Computed values

Formula, Symmetry, Method, Remark, Result
GeSc4STe6, P-3m1, r2SCAN+rVV10, doubtful: the gap is so narrow that the bands may be inverted, hole eff. mass (directional harmonic avg.) 0.377 mₑ
Ag2AuTeSe3Br, Cm, DFT (PBEsol), doubtful: the gap is so narrow that the bands may be inverted, hole eff. mass (directional harmonic avg.) 0.380 mₑ
InIrTiMg, F-43m, r2SCAN meta-GGA, -, hole eff. mass (directional harmonic avg.) 0.677 mₑ; Voigt–Reuss–Hill shear modulus 45.42 GPa; Young's modulus E in the Hill approximation 123.6 GPa; elastic stiffness constant C11 173.1 GPa; elastic stiffness constant C12 135.0 GPa
ordered Mg0.8Hg0.2S0.4Se0.6, R3m, optB88-vdW, -, hole eff. mass (directional harmonic avg.) 0.305 mₑ
CaBa2Te3, P-3m1, DFT-LDA, -, hole eff. mass (directional harmonic avg.) 0.325 mₑ; Voigt–Reuss–Hill shear modulus 21.37 GPa; Young's modulus E in the Hill approximation 54.37 GPa; elastic stiffness constant C11 65.81 GPa; elastic stiffness constant C12 21.88 GPa
ordered Cd0.2Mg0.8S0.4Te0.6, Cm, SOGGA, doubtful, hole eff. mass (directional harmonic avg.) 0.624 mₑ
MgBaO2, P4/nmm, PBEsol+D3(BJ), doubtful, hole eff. mass (directional harmonic avg.) 1.436 mₑ
ordered Cd0.75Mg0.25S0.75Te0.25, R3m, r2SCAN+rVV10, -, hole eff. mass (directional harmonic avg.) 0.401 mₑ
ZnTiF6, C2/m, DFT (PBEsol), doubtful, hole eff. mass (directional harmonic avg.) 1.263 mₑ
ordered PbS0.5Se0.5, C2/m, DFT-LDA, doubtful: the gap is so narrow that the bands may be inverted, hole eff. mass (directional harmonic avg.) 0.103 mₑ
Li3SbSe2Te2, Cmm2, r2SCAN meta-GGA, doubtful, hole eff. mass (directional harmonic avg.) 1.065 mₑ
CsO4I, F-43m, r2SCAN meta-GGA, doubtful, hole eff. mass (directional harmonic avg.) 3.032 mₑ